PBEsol run on WSi2, step along [001] on the (110) surface, C11b structure, unreconstructed, one layer high, from the vicinal (310) surface with terraces 4.5 Å wide, mean over the Si atoms with 8 neighbours within 3.13 Å finished: outward displacement from the bulk site (normal to the vicinal surface) = -0.01 Å, mean change in its bond lengths from the bulk = -1.1 %
PBE0-D3(BJ)//ωB97X-D3(BJ) run on gaseous VCl3(OEt), name: trichloro(ethoxo)vanadium (remark: not checked against measurements) finished: vertical ionization energy = 8.87 eV, adiabatic ionization energy = 8.46 eV, vertical electron affinity = 2.59 eV, adiabatic electron affinity = 3.19 eV, anion vertical detachment energy = 3.70 eV
r2SCAN on HSE06 geometries run on InGaZnO4 in P2/m, Pt on Ga's site, Ga and Zn ordered in rows, charge +2, spin 1/2, about C1 symmetry, nucleus: Zn with 4 O at 1.94 to 2.10 Å, 3.51 Å from the atom with the most spin (remark: the isotropic part lacks core polarization) finished: isotropic ⁶⁷Zn hyperfine coupling a = -1.66 MHz, axial ⁶⁷Zn hyperfine coupling b (A∥ = a + 2b) = 2.04 MHz
rev-vdW-DF2 run on decomposition of surface-bound CHCH2CH2C to surface-bound CCH2CH2C and hydrogen adatom on Ir(211) finished: C-H distance in the transition state (breaking bond) = 1.43 Å, magnitude of the transition state's imaginary frequency (rigid slab) = 690 cm-1, net Bader charge on the adsorbate in the transition state = -0.41 e, zero-point correction to the forward barrier = -0.12 eV
B3LYP-D4/C-PCM with no outer waters run on monoanion [MoOF(OH)3]⁻ in water solution, distorted square pyramidal, doublet finished: highest harmonic wavenumber = 3764 cm-1
HSE06 ΔSCF on r2SCAN+rVV10 geometries run on amorphous SiO2 with 4.1 OH groups/nm², N atom (in a molecule with no bond to the surface; bonded to 2 C and Ta; accepting an H bond from O) of intact adsorbed Ta(NMe2)5, coverage 0.69 per nm² (remark: its lab check passed, but had no case like this; one small patch, and a learned potential made the glass; the surface is metastable, as it has a lower form; at best metastable, as a reacted form is lower) finished: core-level N 1s binding energy (from the vacuum level of the adsorbate-free surface, calibrated to one measured line) = 403.77 eV
r2SCAN+rVV10 run on Si2H6/anatase TiO2(101) adsorption system with a bare substrate, coverage 0.86 per nm², intact (remark: at best metastable, as a reacted form is lower in r2SCAN+rVV10) finished: shortest bond from adsorbate H to surface Ti = 2.34 Å, largest change in Si-H bond length on adsorption = 0.012 Å, largest change in Si-Si bond length on adsorption = 0.004 Å
HSE06 on r2SCAN+rVV10 geometries run on 5-layer stack of WSe2 in AbA CaC BcB CbC BcB stacking, sites lettered from the bottom, anions in capitals (remark: not checked against measurements) finished: computed band gap = 1.6 eV